| Crystal | Case | Functional | Remark | Mean Cu–O bond distance across the interface between added atoms and substrate [Å] |
|---|---|---|---|---|
| fcc Cu(110) with an O coverage of 12.9 atoms/nm², randomly deposited and annealed | 2 structures sampled and averaged, surface repeat unit of 108 Å² | r2SCAN meta-GGA | some of the deposited atoms didn't stay | 1.92 |